1. pyrochlore Lu₂V₂O₇ (Fd3̄m, No. 227), ferromagnetic (001) sheets with alternating magnetization: DFT (r2SCAN) D_calc 7.673 g/cm3, average nearest-neighbour interatomic distance 1.991 Å
2. GdYO₄ (Cm, No. 8): DD-RSH-CAM total magnetic moment per atom 1.2 μ_B/atom
3. sulphur dioxide (SO₂) (Aea2, No. 41), under uniaxial strain of +2% in the [010] direction: GW (G₀W₀@r2SCAN) calculated E_gap 7.1 eV
4. 2H-vanadium disulfide: DFT (r2SCAN) mean density of states in a window of roughly ±0.2 eV centred on E_F 0.089 states/eV per atom, DOS spin polarization near E_F -43.25 %, maximum site-projected spin moment 1.007 μ_B
5. Mg₃Y₂O₆ (R3m, No. 160): DFT (PBEsol) (remark: doubtful) hole effective mass (harmonic mean over directions) 2.142 m₀
6. YZr₄TiGe₄ (P4/m, No. 83): SevenNet-l3i5 (machine-learned potential) E_f -0.8 eV per atom
7. In3AlGaP2As3 (Pm), -2.4% uniaxial strain along [001]: hybrid DFT (HSE06) distance from aluminum to the furthest atom in its first coordination sphere 2.504 Å, mean ε_trans 0.577 %
8. ordered NaIn₀.₅Al₀.₅S₂ (I4̄, No. 82): PET-OMat-S (machine-learned potential) G_VRH 12.38 GPa, E_Hill 33.02 GPa, c11 61.04 GPa, c12 26.00 GPa, c13 29.36 GPa, c33 30.25 GPa
9. plutonium monotelluride (PuTe) (Pm3̄m, No. 221): DFT (PBEsol) total magnetic moment per atom 3.0 μ_B/atom
10. ordered FeS₀.₅Te₀.₁₂₅Se₀.₃₇₅ (I4mm, No. 107), under uniaxial strain of +1.2% in the [100] direction: rev-vdW-DF2 mean density of states in a window of roughly ±0.4 eV centred on E_F 0.782 states/eV per atom, strain-induced change in total energy 0.540 meV/atom, uniaxial tensile stress (negative in compression) 0.992 GPa
11. Cs2SiH6 (Fm-3m), -2% uniaxial strain along [001]: GAM effective mass of electrons 0.45 m₀
12. pentaniobium trisilicide (Nb₅Si₃) (I4/mcm, No. 140), under uniaxial strain of +3% in the [100] direction: hybrid DFT (HSE06) calculated E_gap 0.0 eV [experiment: unstrained Nb5Si3 (I4/mcm): band gap = 0 eV (metallic, no gap)]